{"formula": "Ca2Co3Au", "sg": "R-3m", "xc": "hybrid DFT (HSE06)", "N(E) within ~0.2 eV of E_F [states/eV per atom]": 0.214, "spin polarization near the Fermi level [%]": 15.99, "maximum atom-resolved spin moment [Bohr magnetons]": 1.893}
{"formula": "Y-Ni-Cu-Al compound Y3Ni2CuAl3", "sg": "P-62m, No. 189", "xc": "DFT (PBEsol)", "N(E) within ~0.2 eV of E_F [states/eV per atom]": 0.676, "Hill-averaged shear modulus G_H [GPa]": 45.38, "polycrystalline Young's modulus (Hill) [GPa]": 117.9, "elastic stiffness coefficient c11 [GPa]": 145.3, "elastic stiffness coefficient c12 [GPa]": 62.71, "elastic stiffness coefficient c13 [GPa]": 82.70}
{"formula": "LiSeS7", "sg": "Cm", "xc": "rVV10", "average volume per atom [Å3/atom]": 22}
{"formula": "zirconium sulfide Zr2S", "sg": "P6_3/mmc, No. 194", "case": "+1.5% strain applied along the [0001] axis", "xc": "HSEsol", "average volume per atom [Å3/atom]": 20}
{"formula": "In4N3P", "sg": "Pm, No. 6", "xc": "DFT (PBEsol)", "lowest zone-centre optic mode frequency (negative when imaginary) [1/cm]": 58.18}
{"formula": "CoPd3Si8", "sg": "Pm-3m", "xc": "DFT (PBEsol)", "remark": "without LO-TO splitting", "highest phonon wavenumber at q = 0 (without LO–TO splitting) [1/cm]": 396}
{"formula": "silver silicide Ag6Si", "sg": "C2/m, No. 12", "xc": "DFT (r2SCAN)", "formation energy [eV atom⁻¹]": 0.1}
{"formula": "ordered PtSe1.5Te0.5", "sg": "P3m1, No. 156", "case": "-1% strain applied along the [1-100] axis", "xc": "HISS", "calculated band gap [eV]": 0.0}
{"formula": "Ga4As2PSb", "sg": "I-4", "xc": "hybrid DFT (HSE06)", "CBM effective mass [m₀]": 0.08}
{"formula": "ZrTiPt2Si2", "sg": "P-4m2", "case": "-0.8% biaxial strain in the (100) plane", "xc": "DFT (PBEsol)", "remark": "without LO-TO splitting", "highest phonon wavenumber at q = 0 (without LO–TO splitting) [1/cm]": 360}
{"formula": "magnesium lead sulfide MgPbS2", "sg": "P6_3mc, No. 186", "xc": "DFT (LDA)", "compression modulus [GPa]": 51}
{"formula": "titanium antimonide TiSb2", "sg": "P4/nmm, No. 129", "xc": "TPSS", "N(E) within ~0.2 eV of E_F [states/eV per atom]": 0.530}
{"formula": "NiAs-type MgTe", "case": "(11-20) in-plane biaxial strain of +1.5%", "xc": "AM05", "E_strained − E_unstrained [meV/atom]": 3.145, "average of the two in-plane principal stresses (tension taken as positive) [GPa]": 1.297}
{"formula": "Ru-Ga compound RuGa2", "sg": "Fddd, No. 70", "case": "(100) in-plane biaxial strain of +1%", "xc": "DFT (PBEsol)", "E_strained − E_unstrained [meV/atom]": 3.159, "average of the two in-plane principal stresses (tension taken as positive) [GPa]": 3.582}
{"formula": "rock salt CdO", "case": "uniaxial strain ∥ [001]: -2.4%, transverse dimensions constant", "experiment": "unstrained CdO (rocksalt, Fm-3m): band gap 0.84 eV (300 K, indirect)", "xc": "DFT (PBEsol)", "calculated band gap [eV]": 0.0}
{"formula": "Fe-Ru-Al compound FeRu3Al4", "sg": "P4/mmm, No. 123", "xc": "DFT (LDA)", "magnetic moment per atom [μB/atom]": 0.2}